First-principles data

When LuNi₂ Laves phase (Fd3̄m, #227) (-1.6% uniaxial strain along [001]) is calculated with PBE, the theoretical energy gap is 0.00 eV.

When Li₈OS₃ (Pm3̄m, #221) (+2.25% biaxial strain in the (001) plane) is calculated with PBE, the volumetric mass density is 1.650 g/cm^3, the mean nearest-neighbour (NN) spacing is 2.297 Å, the minimum first-shell distance around S is 2.443 Å, the maximum distance from S to its first-shell neighbors is 2.453 Å and the strain perpendicular to the (001) plane is -0.751 %.